Simulation summary

Formula	Case	Functional	Remark	Result
O vacancy with one H inside, in amorphous InSiO (cation ratio In:Si = 14:1)	-	HSE06	a learned potential made the glass; not checked against measurements	SD over sites of the vacancy-filling reaction energy per H atom, H$_2$ gas as source, charge +2 before and +1 after filling, E$_F$ = E$_{CBM}$ 0.26 eV
Ti substituting for Si at the Σ11 (113)[1-10] symmetric tilt grain boundary in fluorite NiSi2	substituting for Si on the boundary plane, one solute atom per 0.72 nm²	r2SCAN	not checked against measurements	energy of the segregated solute minus that of the solute on a substitutional site in bulk NiSi$_2$ -1.32 eV
amorphous La2O3	reaction La-O + HCl → La-Cl + H-O of one molecule with one La-O bond, at one 2.41 Å bond picked as typical, with the attacked La bonded to 6 O, and the leaving O to 4 La at angles of 95°, 98° and 110° to the bond	r²SCAN+rVV10	this method missed its lab check on reaction energies; a learned potential made the glass; other bonds change too; the search is unsure in glasses with a metal; the molecule falls apart with no barrier; the attacked bond doesn't fully break	Δ$_r$E relative to the infinitely separated molecule and glass, negative if exoergic -1.70 eV
the aqueous cleavage of the Si-O bond of Si(OH)3-OC(O)CH3 (a cluster model of deposited SiO2) by HF	3 further explicit waters, etchant at 1 mol/L, associative path	ωB97M-V/C-PCM//B3LYP-D4	this method missed its lab check; in ωB97M-V/SMD it lies below a neighboring minimum, so is no barrier from that side	Gibbs energy of the third activated complex (breaking of the Si-O bond and transfer of H) minus that of the separated reactants at 25 °C 6.2 kJ mol⁻¹
InGaZnO$_4$ (R3m) doped with strontium to 7.7×10²⁰ atoms/cm³ (6.25% of the zinc sites)	layered Ga/Zn ordering, periodically repeated neutral impurities of C$_s$ symmetry, r2SCAN lattice of the pure host crystal, spin-orbit coupling not included	LAK on r²SCAN geometries	not checked against measurements	change in VBM energy due to doping, with the host atom cores as reference -0.035 eV; spectral weight retained by the valence band edge 90 %; Sr contribution to the valence band maximum 0.3 %; energy shift of the bottom of the conduction band on doping, with the cores of the host atoms lined up 0.050 eV; spectral weight P$_{Km}$(k) of the conduction band edge state 97 %; strontium character of the conduction band edge 0.3 %
the aqueous cleavage of the Si-O bond of SiF3-OH by water (helped by H3PO4)	3 further explicit waters, etchant at 1 mol/L, associative path	ωB97M-V/SMD//B3LYP-D4	this method missed its lab check; the change with temperature is unreliable	ΔG‡(80 °C, largest rise from reactants or any earlier minimum) 52.4 kJ mol⁻¹; log₁₀(k$_{TST}$/s⁻¹) per bond (80 °C, [etchant] = 1 M) 5.1; ΔG‡(160 °C, largest rise from reactants or any earlier minimum) 69.2 kJ mol⁻¹; log₁₀(k$_{TST}$/s⁻¹) per bond (160 °C, [etchant] = 1 M) 4.6
a rearranged form of amorphous Si3N4 with F and NH, after adsorbing 0.9 HF per nm²	1.16 nm² cell	r²SCAN+rVV10	a rebuilt layer, which a real surface needn't reach; from a provisional projection; one patch of a glass that a learned potential made	pre-modification mean ICOHP of the back bonds to Si that survive, at surface N that becomes bonded to 1 added H -7.90 eV; final-state average ICOHP of the unbroken back bonds to Si of surface N atoms having 1 added H neighbours -8.32 eV
SiH$_2$I$_2$* → SiH$_2$I* + I* step on Co/Si-terminated CoSi(100) carrying 1.3 preadsorbed N,N'-diisopropylacetamidinate (iPr-amd) ligands per nm²	1.56 nm² cell, iPr-amd: N,N'-diisopropylacetamidinate	harmonic transition-state theory on r²SCAN+rVV10//rev-vdW-DF2	the same calculation in rev-vdW-DF2 missed its lab check on clean surfaces' barriers; the slab's lower magnetic state isn't used	log10 k$_{fwd}$ (s⁻¹) at 200 °C 5.3; log10 k$_{fwd}$ (s⁻¹) at 300 °C 6.7; log10 k$_{fwd}$ (s⁻¹) at 400 °C 7.6; log10 of the reverse rate constant in s⁻¹ at 300 °C, per site at unit coverages -3.8; log10 of the reactive sticking coefficient at 300 °C, neglecting site blocking by the layer 0.0
hydroxylated w-ZnO(0001) with a bridging OH coverage of 5.6 nm⁻²	Si atom (in C4H13N2Si; bonded to H and 2 N, and to O of the surface) of the adsorbed product of the step O-H* + SiH(NMe2)3 → O-SiH(NMe2)2* + HNMe2, adsorbed at an areal density of 0.92/nm²	r²SCAN ΔSCF on r²SCAN+rVV10 geometries	its lab check passed, but had no case like this; the slab has an unscreened polarization field; the slab's own field lowers the top's lines by roughly 0.2 eV against the substrate's; the product may have lower forms	Si 2p3/2 core-level binding energy (CLBE, from the surface's pre-adsorption vacuum level, aligned to one measured peak) 104.64 eV
SiO$_2$(101) (α-cristobalite, single SiOH: 4.9 nm⁻²)	C atom (in CH5InN; bonded to 3 H and In) of the adsorbed product of the step O-InMe2* + NH3 → O-InMe(NH2)* + CH4 (earlier: InMe3 binds at O-H and loses Me as CH4), adsorbed at an areal density of 0.61/nm²	PBEsol ΔSCF on r²SCAN+rVV10 geometries	its lab check passed, but had no case like this; the product may have lower forms	C 1s core-level binding energy (CLBE, from the surface's pre-adsorption vacuum level, aligned to one measured peak) 290.19 eV
AlF/NiAl(100) (Al-terminated)	-	rev-vdW-DF2	-	shortest adsorbate-surface Al-Al bond length 2.67 Å; length of the Al–F bond in the adsorbed state 1.67 Å
free-standing HfO$_2$ slab (parent phase: polar orthorhombic Pca21, orientation: (100), cation layers: 6)	polar axis c, 1×2 cell, bare, doped with 1 N for O and 1 F for O per 51 Å² cell, dopants in the second cation layer	LDA on r²SCAN+rVV10 geometries	not checked against measurements; the doped film is only metastable	E$_{sol}$(N), HF and NH$_3$ consumed, H$_2$O released 1.805 eV per N; doping-induced shift of the dopant-side vacuum level relative to the far-side vacuum level -0.38 eV
formation of 2 NH$_2$* from N$_2$H$_4$* on Mo(321) at a precoverage of 1.2 C$_6$H$_6$ nm⁻²	surface cell area 1.67 nm²	harmonic transition-state theory on rev-vdW-DF2	this method missed its lab check on clean surfaces' barriers; any barrier to entering the layer is left out; no saddle was found on the path	log10 of the reactive sticking coefficient at 300 °C, neglecting site blocking by the layer 0.0
near-interface C dangling bond with three Si neighbours in SiO$_2$ on the polar 4H-SiC surfaces	0.8 Å into the 4H-SiC from interface 2, the C face, (000-1), of 4H-SiC against SiO2, total charge +1, reaction: C-H → bare C + H in a nearby bond	r²SCAN + harmonic transition-state theory	one path at one site in one model; the products have a lower arrangement; only H's modes are counted; no tunnelling; the same calculation in HSE06 missed its lab check	ratio of reverse rate constants for H and D, k$_r$(H)/k$_r$(D), at 125 °C 3.4
amorphous In-Zn-O with In:Zn = 5:1	O atom (bonded to 3 In and 1 Zn at 2.04 to 2.34 Å), defect-free quenched configuration #5	r2SCAN	such values missed their lab check; a learned potential made the glass; the sign means little, as η is near 1	¹⁷O quadrupole coupling constant (C_Q) 2.55 MHz; electric-field-gradient (EFG) asymmetry η 0.94
clean Pt(111)	ordered monolayer of the thiol C2H6S (R-SH → RS* + ½ H2, R = ethyl), 3.75 molecules/nm², 1 per cell	r²SCAN+rVV10 on rev-vdW-DF2 geometries	this kind of calculation missed its lab check; such changes were mostly too negative	ΔWF upon coating -2.09 eV